First-principles data

When Cu$_{2}$AuTaTe$_{4}$ [P-42m] is calculated with r2SCAN+rVV10, the formation energy per atom is -0.27 eV atom⁻¹.
When Zn$_{3}$BeSe$_{4}$ [P-43m] is calculated with B3LYP, the high-frequency relative permittivity is 5.98, the min. optical phonon freq. (Γ point) is 78 cm-1 and the ω$_{max}$(Γ) with LO–TO splitting is 446 cm-1.